Calculated properties

| Compound | Symmetry | Theory | Mixing enthalpy with respect to F-43m ZnS and F-43m CdS [meV atom⁻¹] |
|---|---|---|---|
| Zn3CdS4 | P-43m | Stillinger-Weber (force field) | 9.970 |